Computed values

[LDA] VN in P63/mmc: N(E) within ~0.2 eV of EF = 0.467 states/eV per atom, average Fermi velocity = 2.780 10⁵ m/s